| crystal | space group | method | 300 K nanowire resistivity for a square cross section 8 nm on a side [μΩ-cm] |
|---|---|---|---|
| VRh | Cmmm | PBEsol | 26.2 |
| Lu2PS | R-3m | PBEsol | 32.4 |
| BaPd2P2 | P4/mmm | PBEsol | 31.2 |
| PdBi | P63/mmc | PBEsol | 22.7 |
| ThNiAl | P-62m | PBEsol | 42.3 |
| NbH | I-4m2 | PBEsol | 22.4 |
| ZrCdIn2 | P4/mmm | PBEsol | 29.7 |
| ThPtIn | P-62m | PBEsol | 48.2 |